DFT results

r²SCAN predicts that the (10-10) surface of Zr3Ti3SiAs2 in P-62m (12.0 Å film) has a work function of 3.63 eV.
GGA-PBEsol predicts that a Ga8 Pt6 Si1(0001) slab in R-3 (slab thickness = 10.5 Å) has a work function of 4.23 eV.
SCAN+rVV10 gives a film with its surfaces parallel to the (0001) planes of Pt3 Zn2 (t_film ≈ 11 Å, surface ∥ parent {111}_cubic, outermost Pt → Ni) a work function of 4.62 eV.
GGA-PBEsol predicts that an Ag2 Co1 Cu3(10-10) slab in P-3m1 (slab thickness = 9.2 Å) has a work function of 4.53 eV.
BEEF-vdW gives a (110) film of RuNi2Cu2Al5 (about 8 Å thick (on the ordered crystal's own axes), with Pt for the outermost Al) a work function of 5.15 eV.
HSE predicts that the (001) surface of MnGaSn in I4/mmm (18.3 Å film) (remark: doubtful) has a work function of 4.73 eV.
HSE12 gives a Co1 Cu5 Y6(001) slab in Immm (slab thickness = 14.4 Å) a work function of 3.19 eV.
LDA+SOC gives the (010) surface of Ga in Cmcm (4.0 Å film) a work function of 4.64 eV. Experimentally, Ga (Cmce) has a work function of 4.35 eV (polycrystal, 273 K, photoemission).
GGA-PBEsol predicts that a (11-20) film of YAu2In (about 9 Å thick (on the ordered crystal's own axes), with Pt for the outermost Au) has a work function of 3.98 eV.
DFT-LDA gives an Al1 Ca4 Zn1(110) slab in P4/mmm (slab thickness = 7.8 Å) a work function of 3.22 eV.
HSE gives a Ba2 In6 Sn1(11-20) slab in P-3m1 (slab thickness = 13.5 Å) a work function of 3.66 eV.
MGGAC gives a film with its surfaces parallel to the (001) planes of La2 O1 Sn1 (~9 Å thick, indexed on the ordered crystal's axes, outermost La replaced by Lu) (remark: doubtful) a work function of 4.19 eV.
GGA-PBEsol predicts that a Bi2 Hg1 Sn1(110) slab in Fm-3m (slab thickness = 5.4 Å) (remark: doubtful) has a work function of 4.08 eV.
r²SCAN gives a film with its surfaces parallel to the (010) planes of Ag1 Au1 Cu1 Sn1 (~9 Å thick, indexed on the ordered crystal's axes) a work function of 4.50 eV.
vdW-DF2 predicts that a film with its surfaces parallel to the (110) planes of Mg1 Sc1 Zr2 (roughly 9 angstroms thick) has a work function of 3.01 eV.
rVV10 predicts that a sheet of Nb2Mo2S3Se5 in Cm (2 layers) (remark: doubtful) has a work function of 5.77 eV.
r2SCAN+D3(BJ)-ATM gives a Hf1 Si2(11-20) slab in P6222 (slab thickness = 10.6 Å) a work function of 3.44 eV. Experiment gives Hf1 Si2 (Cmcm) a work function of 4.51 eV (298 K).
MS0 gives a Mo1 Rh1(110) slab in P4/mmm (slab thickness = 9.6 Å) a work function of 4.43 eV.
r²SCAN gives the (100) surface of LaIrGeN in P4/nmm (6.0 Å film) a work function of 3.36 eV.
GGA-PBEsol predicts that an Al1 In2 N3(10-10) slab in P-3m1 (slab thickness = 5.4 Å) has a work function of 5.06 eV.
r²SCAN gives a Ta1 Ti2 Zn1(110) slab in P4/mmm (slab thickness = 9.1 Å) (remark: doubtful: the cells may differ in a second way, such as a distortion that only some of them made, so their differences needn't come from the stated change) a work function of 4.37 eV.
r²SCAN gives a sulfur atom occupying a selenium lattice site (S_Se) (site 2 of 3) in a sheet of Cu1 Nb2 Se6 (1 of 18 replaced) (remark: doubtful) a work function of 5.23 eV.
HSE gives a Ge1 Ni1 Zr4(100) slab in I422 (slab thickness = 13.0 Å) a work function of 2.91 eV.
GGA-PBEsol gives an As2 La3 P1(001) slab in Immm (slab thickness = 12.9 Å) a work function of 3.42 eV.